Calculated properties

1. AlCd2KTe4 [Pmn21]: r2SCAN meta-GGA shear modulus G 8 GPa, tensile modulus 21 GPa
2. tetragonal AgTmTe2: r2SCAN meta-GGA shear modulus G 24 GPa, tensile modulus 61 GPa